At the r²SCAN level, the (110) Ba1 Ir1 Si1 surface (P2$_1$3) (remark: on (110), next to Ba, Ir and Si) shows a N$_2$ dissociation barrier starting from the gas-phase molecule at the r2SCAN level of 1.37 eV and an energy of dissociatively adsorbed N$_2$ with adjacent fragments, using the r²SCAN functional of 0.19 eV.

According to r²SCAN, a single cobalt impurity atom in C4 Ga1 V8 (C2/m) has an E$_{sol}$(Co) of 0.54 eV, a Co solution enthalpy at saturation of 0.70 eV and a Co-induced volume change per dopant atom of -2.5 Å3.

At the r²SCAN level, the (100) B1 Ga15 N16 surface (Im$\bar{3}$m) (remark: perhaps lowered by a distortion) shows a specific surface energy of 0.8 J/m².

At the r²SCAN level, TlSr2YCu2O7 (P4/mmm) shows a magnetic moment per atom of 0.0 μB per atom.

According to r²SCAN, the (10$\bar{1}$7) K1 S2 Zr1 surface (R$\bar{3}$m) has a work function of 2.0 eV.

According to RPBE, the (10$\bar{1}$0) Mn6 Sn6 Zr1 surface (P6/mmm) has a specific surface energy of 1.0 J/m².

At the r²SCAN level, Hf2Sn (P63/mmc) shows a calculated E$_g$ of 0.0 eV.

According to r²SCAN, Be1 Ge1 N2 (I$\bar{4}$2d) has a mean atomic volume of 9 Å³/atom.

When MnGeN2 (Pna21) is measured, the density is 5.15 g/cm³ (MgGeN2 type, orthorhombic, hydrostatic displacement in CCl4). According to r²SCAN, wurtzite-derived MnGeN$_2$ has a density of 5.46 g/cc, an energy relative to competing phases of 7 meV atom⁻¹ and an atomisation energy per atom of 4.57 eV/atom.

At the r²SCAN level, the (100) La4 Mg3 Rh2 surface (P2/m) shows a r²SCAN adsorption energy of H of -0.63 eV, an E$_{ads}$ of CH$_3$ (r2SCAN) of 0.13 eV and an E$_{ads}$(H) − E$_{ads}$(CH$_3$) (r²SCAN) of -0.76 eV.

According to the study of a defect (r2SCAN, against HSE06's band edges, with one trapped carrier's self-interaction removed), the Ga interstitial (Ga$_\text{i}$) in O9 Sr3 W2 (C2/c) has a ΔE$_f$ of the defect at midgap under optimal growth conditions for its formation of -1.06 eV and an energy to form the interstitial from its elemental reservoir at a mid-gap Fermi level of -1.11 eV.

At the r²SCAN level, the (001) Mg2 O8 Te3 surface (C2/c) shows a specific surface energy of 0.5 J/m².